Computed values

formula  system  theory  remark  result
vitreous Ta2O5  reaction Ta-O + H2S → Ta-SH + H-O of one molecule with one Ta-O bond, for cleavage of one 2.01 Å bond selected for a low transition-state energy, where the attacked Ta has 5 O neighbors and the departing O has 3 Ta neighbors, with angles of 100° and 141° to the bond at that O  r²SCAN+rVV10  a learned potential made the glass  zero-point correction to the energy of the molecule beside the bond before it reacts (relative to the free gas and the empty glass) 0.12 eV
amorphous hydrogenated silicon-rich nitride (SiN:H) with 13 atomic percent hydrogen (simulation cell Si52N56H16)  reaction Si-H + H2 → Si-H + H2 of one molecule with one Si-H bond, at one 1.5 Å bond picked for a low transition state, with the attacked Si bonded to 1 H, 1 N and 2 Si, and the leaving H to 1 Si  r²SCAN+rVV10  the glass is a bond-switching model  zero-point correction to the energy of the molecule beside the bond before it reacts (relative to the free gas and the empty glass) 0.18 eV
hydrogenated amorphous silicon carbide (a-SiC:H, 42 at.% H, Si40C44H60 cell)  reaction Si-C + H2S → Si-SH + H-C of one molecule with one Si-C bond, one Si–C bond (1.9 Å, chosen for a low saddle-point energy), Si under attack 4-fold coordinated by C, leaving C 4-fold by Si at 84°, 104° and 136° to the bond  r²SCAN+rVV10  the glass is a bond-switching model  zero-point correction to the energy of the molecule beside the bond before it reacts (relative to the free gas and the empty glass) 0.08 eV; zero-point correction to the reaction energy (from the free gas and the empty glass) 0.17 eV
SiO2 glass with six Si atoms per OH group (represented by Si36O75H6)  reaction Si-O + H2S → Si-SH + H-O of one molecule with one Si-O bond, for one representative 1.61 Å Si–O bond, attacked Si coordinated by 4 O, leaving O by 2 Si, Si–O–Si angle 150°  r²SCAN+rVV10  the glass is a bond-switching model  zero-point correction to the energy of the molecule beside the bond before it reacts (relative to the free gas and the empty glass) 0.05 eV; zero-point correction to the transition-state energy (relative to the free gas and the empty glass) 0.11 eV; zero-point correction to the reaction energy (from the free gas and the empty glass) 0.14 eV
amorphous CaMgSi2O6  reaction Mg-O + NH3 → Mg-NH2 + H-O of one molecule with one Mg-O bond, at one 1.97 Å bond picked for a low product, with the attacked Mg bonded to 4 O, and the leaving O to 1 Si and 2 Mg at angles of 112° and 125° to the bond  r²SCAN+rVV10  a learned potential made the glass; other bonds change too  zero-point correction to the energy of the molecule beside the bond before it reacts (relative to the free gas and the empty glass) 0.15 eV